transition-state theory on r²SCAN+rVV10 gives the reaction C2F3O2* + H2O → CF3COOH + OH* at a full inhibitor layer of CF3COOH (bound by CF3COOH → C2O2F3* + ½ H2; 6.1 per nm²) on pristine Cu(111) (1.48 nm² surface unit cell, gas-phase pressure of 10 Pa) (remark: this method missed its lab check on layers' densities and losses; includes a rearrangement of the surface) a log10 of the site-normalized net reaction rate in s⁻¹ at 150 °C, with competing channels neglected of -1.5, a log10 of the site-normalized net reaction rate in s⁻¹ at 250 °C, with competing channels neglected of 0.1, a log10 of the site-normalized net reaction rate in s⁻¹ at 350 °C, with competing channels neglected of 1.0 and a log10 of the site-normalized net reaction rate in s⁻¹ at 450 °C, with competing channels neglected of 1.4.

transition-state theory on ωB97M-V//r²SCAN+rVV10 gives the reaction O-H* + Hf(NO3)4 → O-Hf(NO3)3* + HNO3 at a full inhibitor layer of (dimethylamino)trimethylsilane (bound by SiMe3(NMe2) + H* → SiC3H9* + C2H7N; 2.5 per nm²), less one molecule per cell, on a-HfO₂ slab with 6.7 surface OH per nm² (1.19 nm² surface unit cell, gas-phase pressure of 10 Pa) (remark: not checked against measurements; from a constrained structure, not a true saddle; one patch of a glass that a learned potential made; the true top may be higher; with estimated vibrations) a log10 of the site-normalized net reaction rate in s⁻¹ at 150 °C, with competing channels neglected of -5.1, a log10 of the site-normalized net reaction rate in s⁻¹ at 250 °C, with competing channels neglected of -1.5 and a log10 of the site-normalized net reaction rate in s⁻¹ at 350 °C, with competing channels neglected of 1.0.

transition-state theory on optB88-vdW//r²SCAN+rVV10 gives the reaction [C6H6N]* + Ru(EtCp)2 → EtCp* + [C6H6N]Ru(EtCp) (Ru(EtCp)2 = bis(ethylcyclopentadienyl)ruthenium) at a full inhibitor layer of aniline (bound by aniline → C6H6N* + ½ H2; 3.5 per nm²), less one molecule per cell, on (110)-oriented W with a (2×1) superstructure of O in threefold hollows (one O per two surface W atoms) (1.70 nm² surface unit cell, gas-phase pressure of 10 Pa) (remark: not checked against measurements; a lower path may exist; an inhibitor lifts off the surface, over an unknown barrier; from a constrained structure, not a true saddle; the final products' energy is unknown; with estimated vibrations) a log10 of the site-normalized net reaction rate in s⁻¹ at 150 °C, with competing channels neglected of -28.6, a log10 of the site-normalized net reaction rate in s⁻¹ at 250 °C, with competing channels neglected of -22.4 and a log10 of the site-normalized net reaction rate in s⁻¹ at 350 °C, with competing channels neglected of -18.9.

transition-state theory on rev-vdW-DF2//r²SCAN+rVV10 predicts that the reaction Mo(CO)6 → Mo(CO)5* + CO* at a full inhibitor layer of acetic acid (bound by AcOH → C2H3O2* + ½ H2; 5.6 per nm²), less one molecule per cell, on TiN(100) (clean surface) (1.78 nm² surface unit cell, gas-phase pressure of 10 Pa) (remark: not checked against measurements; a higher saddle may lie on the way; the product can fall back, so it assumes a further step that takes 1 s; with estimated vibrations) has a log10 of the site-normalized net reaction rate in s⁻¹ at 150 °C, with competing channels neglected of -14.2, a log10 of the site-normalized net reaction rate in s⁻¹ at 250 °C, with competing channels neglected of -14.5 and a log10 of the site-normalized net reaction rate in s⁻¹ at 350 °C, with competing channels neglected of -14.7.

transition-state theory on optB88-vdW//r²SCAN+rVV10 predicts that the reaction O-[C6H15Si]* + HfCl4 → O-HfCl3* + [C6H15Si]Cl at a full inhibitor layer of (tert-butyl)(dimethylamino)dimethylsilane (bound by SiMe2(tBu)(NMe2) + H* → SiC6H15* + C2H7N; 2.1 per nm²) on a-SiO₂ slab with 4.1 surface OH per nm² (1.45 nm² surface unit cell, gas-phase pressure of 10 Pa) (remark: not checked against measurements; one patch of a glass that a learned potential made; the slab has a lower form; with estimated vibrations) has a log10 of the site-normalized net reaction rate in s⁻¹ at 150 °C, with competing channels neglected of -18.9, a log10 of the site-normalized net reaction rate in s⁻¹ at 250 °C, with competing channels neglected of -15.5 and a log10 of the site-normalized net reaction rate in s⁻¹ at 350 °C, with competing channels neglected of -13.1.

transition-state theory on HSE06-D3(BJ)//r²SCAN+rVV10 gives the reaction [C6H6N]* + ZnEt2 → Et* + [C6H6N]ZnEt (ZnEt2 = diethylzinc) at a full inhibitor layer of aniline (bound by aniline + OH* → C6H6N* + H2O; 4.5 per nm²) on amorphous Al2O3 with 7.2 OH per nm² (1.11 nm² cell, gas at 10 Pa) (remark: not checked against measurements; a higher saddle may lie on the way; one patch of a glass that a learned potential made; the slab has a lower form; with estimated vibrations) a log10 of the site-normalized net reaction rate in s⁻¹ at 150 °C, with competing channels neglected of -26.8, a log10 of the site-normalized net reaction rate in s⁻¹ at 250 °C, with competing channels neglected of -22.0 and a log10 of the site-normalized net reaction rate in s⁻¹ at 350 °C, with competing channels neglected of -18.6.

transition-state theory on optB88-vdW//r²SCAN+rVV10 gives the reaction Ru(acac)3 → C15H20O6Ru* + H* (by C-H scission; Ru(acac)3 = tris(acetylacetonato)ruthenium) on pristine Ru(0001) (1.57 nm² surface unit cell, gas-phase pressure of 10 Pa) (remark: r2SCAN+rVV10 missed its lab check on sticking probabilities; assumes that the H is carried off; crowded by its periodic images; the adsorbed molecule has a nearly broken bond) a log10 of the site-normalized net reaction rate in s⁻¹ at 150 °C, with competing channels neglected of -0.5, a log10 of the site-normalized net reaction rate in s⁻¹ at 250 °C, with competing channels neglected of 2.0, a log10 of the site-normalized net reaction rate in s⁻¹ at 350 °C, with competing channels neglected of 3.5 and a log10 of the site-normalized net reaction rate in s⁻¹ at 450 °C, with competing channels neglected of 3.9.

transition-state theory on ωB97M-V//r²SCAN+rVV10 gives the reaction O-H* + HfCl4 → O-HfCl3* + HCl on Si0.5Ge0.5(100), with OH on each dimer's Si and H on its Ge, on alternate sides of the row (1.22 nm² cell, gas at 10 Pa) (remark: r2SCAN+rVV10 missed its lab check on sticking probabilities; one random arrangement of the alloy) a log10 of the site-normalized net reaction rate in s⁻¹ at 150 °C, with competing channels neglected of 3.4, a log10 of the site-normalized net reaction rate in s⁻¹ at 250 °C, with competing channels neglected of 3.8, a log10 of the site-normalized net reaction rate in s⁻¹ at 350 °C, with competing channels neglected of 3.4 and a log10 of the site-normalized net reaction rate in s⁻¹ at 450 °C, with competing channels neglected of 3.0.